| compound | symmetry | theory | remark | empirically estimated Vickers hardness [GPa] | polycrystalline longitudinal sound velocity [km/s] | polycrystalline transverse sound velocity [km/s] | θD from elastic constants [K] |
|---|---|---|---|---|---|---|---|
| zinc-blende SnGe | - | PBE | - | 4.375 | 3.992 | 2.336 | 248.4 |
| SiGe7 | P-43m, #215 | PBE | doubtful: the k-mesh, or the interpolation on it, may be too coarse | 4.812 | 4.525 | 2.590 | 299.4 |